Calculations on Mn4ZrSc (F-43m, No. 216) with SevenNet-l3i5 (machine-learned potential) (remark: without LO-TO splitting) yield a highest Γ-point phonon frequency of 298 cm-1. With PBEsol, we obtain for Zn3CdBe2Te6 (P3m1, No. 156) (applied [1-100]–[11-20] shear of +1.5%) (remark: without LO-TO splitting) a highest Γ-point phonon frequency of 482 cm-1.